Calculations on the reaction Si-O + H2O → Si-OH + H-O of one molecule with one Si-O bond in ZrSiO4 with an amorphous structure (at one typical 1.64 Å bond of the attacked SiO4 unit, leaving O shared by 1 Si and 2 Zr, its other bonds at 113° and 132° to this one) with transition-state theory on r2SCAN+rVV10 (remark: not checked against measurements; a learned potential made the glass; other bonds change too; may be several orders of magnitude too high; the search is unsure in glasses with a metal; the highest of 3 saddles; the H passes by way of another atom; a higher saddle may lie on the way; no tunnelling or back reaction) yield a log10 of the rate per bond in s⁻¹ (in equilibrium with the gas at 1 bar, 25 °C) of -21.2. With transition-state theory on r2SCAN+rVV10, we obtain for the reaction Mg-O + H2O → Mg-OH + H-O of one molecule with one Mg-O bond in MgAl2O4 with an amorphous structure (at one 2.14 Å bond picked for a low product, with the attacked Mg bonded to 5 O, and the leaving O to 2 Al and 2 Mg at angles of 106°, 116° and 130° to the bond) (remark: not checked against measurements; a learned potential made the glass; other bonds change too; the search is unsure in glasses with a metal; includes a lasting rearrangement of the glass; no tunnelling or back reaction) a log10 of the rate per bond in s⁻¹ (in equilibrium with the gas at 1 bar, 400 °C) of 3.3 and a log10 of the rate per bond in s⁻¹ (in equilibrium with the gas at 1 bar, 900 °C) of 3.7. Calculations on the reaction Ti-O + H2 → Ti-H + H-O of one molecule with one Ti-O bond in amorphous TiO2 (at one 2.22 Å bond picked as typical, with the attacked Ti bonded to 6 O, and the leaving O to 4 Ti at angles of 101°, 109° and 141° to the bond) with transition-state theory on r2SCAN+rVV10 (remark: not checked against measurements; a learned potential made the glass; other bonds change too; may be several orders of magnitude too high; the search is unsure in glasses with a metal; reducing the cations instead may be far more favourable; includes a lasting rearrangement of the glass; no tunnelling or back reaction) yield a log10 of the rate per bond in s⁻¹ (in equilibrium with the gas at 1 bar, 25 °C) of -28.9. With transition-state theory on r2SCAN+rVV10, we obtain for the reaction Si-Si + HF → Si-F + H-Si of one molecule with one Si-Si bond in amorphous hydrogenated silicon with 10 at.% hydrogen content (simulated as H12Si108) (one typical site, d(Si–Si) = 2.36 Å, attacked Si bound to 4 Si, leaving Si to 4 Si, ∠(attacked–leaving–neighbor) = 88°, 102°, 111°) (remark: not checked against measurements; a learned potential made the glass; some cells of the glass have a lower form; may be several orders of magnitude too high; the highest of 2 saddles; no tunnelling or back reaction) a log10 of the rate per bond in s⁻¹ (in equilibrium with the gas at 1 bar, 25 °C) of -19.0.